Computed values

1. monoclinic Ti4TaGe3 [C2/c, No. 15], As at the Ge position (As_Ge) (next to 2 Ge and 8 Ti), 1 of 12 replaced: DFT-r2SCAN density of electronic states g(E) within roughly 0.4 eV on either side of the Fermi level 0.742 states/eV per atom
2. CsLaSTe [R3m], (11-20) surface, 11.2 Å film: DFT-r2SCAN surface energy σ 0.46 J m⁻²